Calculated properties

With HSE06, we obtain for FeIr2Rh2 [Cm] (remark: not the ground state) a heat of formation of -0.16 eV atom⁻¹.
With PBEsol, we obtain for Li2SrGeSe2S2 [Fmm2, orthorhombic] a heat of formation of -1.21 eV atom⁻¹.
Calculations on Ta6CN5 [P-6m2, hexagonal] with PBEsol yield a heat of formation of -1.17 eV atom⁻¹.
With PBEsol, we obtain for TaRh2Al [Fm-3m, cubic] a heat of formation of -0.68 eV atom⁻¹.
With r2SCAN, we obtain for PtCuAl2 [P-6m2] a heat of formation of -0.46 eV atom⁻¹.
Calculations on GaAlNAs [P2221, orthorhombic] with rSCAN (remark: doubtful: it includes the strain energy of another functional's geometry) yield a heat of formation of -0.50 eV atom⁻¹.
With RPA@r²SCAN, we obtain for WPt3S8 [P-3m1, trigonal] a heat of formation of -0.47 eV atom⁻¹.
Calculations on RhCoP [F-43m, cubic] with RPA@PBEsol (remark: doubtful: it includes the strain energy of another functional's geometry) yield a heat of formation of -0.51 eV atom⁻¹.
Calculations on trigonal Li2ZrF6 with r²SCAN+D3(BJ)-ATM yield a heat of formation of -3.71 eV atom⁻¹.
Calculations on Zn3Ga3Sb2AsS3 [Cm, monoclinic] with PBEsol yield a heat of formation of -0.41 eV atom⁻¹.
With HSE06, we obtain for Zr2WV3 [R-3m] a heat of formation of 0.01 eV atom⁻¹.
With BEEF-vdW, we obtain for ordered Hf0.5Zr0.5B2 [Immm, orthorhombic] a heat of formation of -1.02 eV atom⁻¹.
With r2SCAN, we obtain for ZrWNb2N4 [P3m1, trigonal] a heat of formation of -1.12 eV atom⁻¹.
Calculations on PbGe4Si [P3m1] with PBEsol yield a heat of formation of 0.17 eV atom⁻¹.
Calculations on Be4IrAl [F-43m, cubic] with SevenNet-0+D3(BJ) (machine-learned potential) yield a heat of formation of -0.51 eV atom⁻¹.
With RPA@r²SCAN, we obtain for SrAlN [P4/nmm, tetragonal] a heat of formation of -0.76 eV atom⁻¹.
With PBEsol, we obtain for Ir3PtSi4 [P4/mmm, tetragonal] a heat of formation of -0.35 eV atom⁻¹.
Calculations on CaMgS2 [Cmcm, orthorhombic] with r2SCAN yield a heat of formation of -1.97 eV atom⁻¹.
Calculations on Zn3CdO2S2 [C2, monoclinic] with MACE-MPA-0+D3(BJ) (machine-learned potential) yield a heat of formation of -1.10 eV atom⁻¹.
Calculations on CdZn2Te3 [P31m, trigonal] with PBEsol yield a heat of formation of -0.38 eV atom⁻¹.
Calculations on LiF2H [P63/mmc] with LDA (remark: doubtful: it includes the strain energy of another functional's geometry) yield a heat of formation of -2.60 eV atom⁻¹. Experimentally, LiF2H (R-3m) has a formation enthalpy of -225.22 kcal/mol (298 K).
With r2SCAN, we obtain for SrCa5Te6 [C2/m, monoclinic] a heat of formation of -1.94 eV atom⁻¹.
With PET-OMAD-S (machine-learned potential), we obtain for SrLuCuS3 [Cmcm, orthorhombic] a heat of formation of -1.66 eV atom⁻¹.
With LDA, we obtain for CaSr2As2 [P-3m1] a heat of formation of -1.13 eV atom⁻¹.